First-principles data

| formula | case | functional | remark | Mo 3d5/2 core-level binding energy (CLBE, Fermi-level reference, aligned to one measured peak) [eV] | Mo 3d5/2 binding energy shift relative to the substrate peak [eV] | initial-state term of ΔEB(Mo 3d5/2) relative to the substrate line [eV] | screening component of the substrate-referenced molybdenum 3d5/2 binding-energy shift [eV] |
|---|---|---|---|---|---|---|---|
| O(2×1)/Mo(110) with threefold-hollow adsorption at θ_O = 0.5 | surface Mo atom (bonded to 2 O and 10 Mo, and to N of the adsorbate; 1.0 Å below the adsorbate-free surface's top heavy atom) beside intact adsorbed HfCp(NMe2)3, coverage 0.89 per nm² | r²SCAN ΔSCF on r²SCAN+rVV10 geometries | its lab check passed, but had no case like this; at best metastable, as a reacted form is lower | 228.39 | 0.49 | 0.53 | -0.04 |